First-principles data

We ran PBEsol on NaLaZr2O6 in Cm (remark: doubtful: it includes the strain energy of another functional's geometry) and found that its energy difference ΔE with respect to the Amm2 phase is 0.14 meV atom⁻¹. When Zr2SrBaO6 in P4/mmm is calculated with MACE-MPA-0+D3(BJ) (machine-learned potential), the energy difference ΔE with respect to the Amm2 phase is 0.55 meV atom⁻¹. We ran rigid-ion Morse (force field) on rhombohedral TiBaO3 in R3m and found that its energy difference ΔE with respect to the Amm2 phase is 0.00 meV atom⁻¹. When cubic PbZrO3 in Pm-3m is calculated with LDA (remark: doubtful: it includes the strain energy of another functional's geometry), the energy difference ΔE with respect to the Amm2 phase is 50.44 meV atom⁻¹. We ran optB88-vdW on ordered PbS0.5Se0.5 in P4/mmm and found that its energy difference ΔE with respect to the Amm2 phase is -39.72 meV atom⁻¹. When rhombohedral TaBiBa2O6 is calculated with SCAN (remark: doubtful: it includes the strain energy of another functional's geometry), the energy difference ΔE with respect to the Amm2 phase is -109.9 meV atom⁻¹. When KLaHf2O6 in Fm-3m is calculated with r²SCAN (remark: doubtful: it includes the strain energy of another functional's geometry), the energy difference ΔE with respect to the Amm2 phase is 92.73 meV atom⁻¹.